According to HSE06 hybrid DFT, ZnSn2O5 (space group Cmcm) has a calculated band-gap energy of 2.8 eV.